Formula & Space group & Functional & Result \\
\hline
MgW2N4 & R-3m & r²SCAN & shear elastic modulus 225 GPa; Young's modulus E 543 GPa \\
Rb4AgCuTiF12 & I41md & r2SCAN+U & crystal density 4.08 g/cm^3; signed distance to the hull of all other phases (positive above) 34 meV per atom \\